DFT results

Q: What does r²SCAN give for Ge3PbTe4 (R3m)?
A: The heat of formation is -0.11 eV atom⁻¹.